MnI2 [P4_2/nmc] by r²SCAN+U+rVV10 → crystal density 4.41 g cm⁻³; vs experiment: MnI2 (P-3m1): density = 5 g/cm³
KCrS [P4/nmm] by HSE06 hybrid DFT → calculated energy band gap 0.4 eV
Mg2Cr(PO4)2 [P2_1/c] by r²SCAN+U → net magnetic moment μ 0.0 Bohr magnetons per atom
HfTa3Se2 [P4mm] by r²SCAN+rVV10 → crystal density 12.53 g cm⁻³, energy relative to the most stable decomposition products 66 meV/atom, energy of cohesion 6.89 eV/atom, electronic DOS g(EF) 0.37 per eV per atom
La5Ge3As [P6_3/mcm] by DFT (PBE) → ΔHf -0.9 eV/atom
Na3BrCl2 [P-3m1] by HSE06 hybrid DFT → net magnetic moment μ 0.0 Bohr magnetons per atom
NbFe2P2 [Pnma] by r2SCAN meta-GGA → crystal density 7.25 g cm⁻³, energy relative to the most stable decomposition products 146 meV/atom, energy of cohesion 5.01 eV/atom, electronic DOS g(EF) 0.32 per eV per atom
Mn3Al4Cr2O12 [I4_1/amd] by r²SCAN+U → ΔHf -2.8 eV/atom
dolomite-type MgSn(BO3)2, start: r²SCAN by GW (G₀W₀@r²SCAN) → calculated energy band gap 7.0 eV
CaHgIn [Pnma] by r2SCAN meta-GGA → crystal density 7.61 g cm⁻³, energy relative to the most stable decomposition products 0 meV/atom, energy of cohesion 2.21 eV/atom, electronic DOS g(EF) 0.30 per eV per atom
BaHgSe2 [Pmc2_1] by r2SCAN meta-GGA → net magnetic moment μ 0.0 Bohr magnetons per atom
NaMn2SbTe [I4mm] by r2SCAN meta-GGA → maximum local moment m_max 4.16 Bohr magnetons, magnetisation μ0M 0.00 T, energy of the lowest non-ferromagnetic order relative to the ferromagnetic state -350 meV per magnetic atom
InCl3 [R-3c] by r²SCAN+rVV10 → average volume per atom 24 Å³/atom
CeNi5Si3 [Cmcm] by DFT (PBE) → crystal density 6.84 g cm⁻³, energy relative to the most stable decomposition products -1 meV/atom, energy of cohesion 5.32 eV/atom, electronic DOS g(EF) 1.14 per eV per atom
FrCo2F7 [P4/mmm] by r²SCAN+U → net magnetic moment μ 0.0 Bohr magnetons per atom
Cs5Nb2S4Cl9 [Immm] by DFT (PBE) → ΔHf -1.6 eV/atom
TaV2PN [Cmcm] by r2SCAN meta-GGA → net magnetic moment μ 0.0 Bohr magnetons per atom
CsFe(CO3)2 [R-3c] by r2SCAN meta-GGA → calculated energy band gap 1.8 eV
ZnMn2Se4 [Fd-3m] by r2SCAN meta-GGA → crystal density 5.39 g cm⁻³, energy relative to the most stable decomposition products 33 meV/atom, energy of cohesion 3.35 eV/atom, electronic DOS g(EF) 0.39 per eV per atom
KFeRuF7 [Imma] by r2SCAN meta-GGA → maximum local moment m_max 3.83 Bohr magnetons, magnetisation μ0M 0.00 T, energy of the lowest non-ferromagnetic order relative to the ferromagnetic state -16.4 meV per magnetic atom
Cu3SbSe3 [R-3] by r2SCAN meta-GGA → r2SCAN-calculated ε_inf 16.05
BaSrZr2O6 [I-42m] by r2SCAN meta-GGA → net magnetic moment μ 0.0 Bohr magnetons per atom
ZrPd2Zn [I4/mmm], no spin by r2SCAN meta-GGA → crystal density 9.55 g cm⁻³, energy of cohesion 4.52 eV/atom, electronic DOS g(EF) 0.358 per eV per atom
Ra2IrO5 [P4/mmm] by r2SCAN meta-GGA → crystal density 8.32 g cm⁻³, energy of cohesion 4.95 eV/atom
CsRh3PbTe2 [R-3m] by r2SCAN meta-GGA → net magnetic moment μ 0.2 Bohr magnetons per atom
MoSeI [F-43m] by rev-vdW-DF2 → net magnetic moment μ 0.0 Bohr magnetons per atom
CeCdF6 [P2_1/m], no spin by r2SCAN meta-GGA → modulus of elasticity in shear 31.8 GPa, E 82.7 GPa
K3InAs2 [Ibam] by r2SCAN meta-GGA → average volume per atom 34 Å³/atom
K2Be5H12 [C2] by HSE06 hybrid DFT → calculated energy band gap 4.0 eV
SiS2 [Pa-3] by rev-vdW-DF2 → crystal density 3.23 g cm⁻³, energy relative to the most stable decomposition products 431 meV/atom, electronic DOS g(EF) 0.05 per eV per atom; vs experiment: SiS2 (orthorhombic, Ibam): density = 2.04 g/cm³
TaTeSe [C2/m] by r²SCAN+D4 → crystal density 8.69 g cm⁻³, electronic DOS g(EF) 0.476 per eV per atom
BiPt3Se5 [P31m] by r2SCAN meta-GGA → net magnetic moment μ 0.0 Bohr magnetons per atom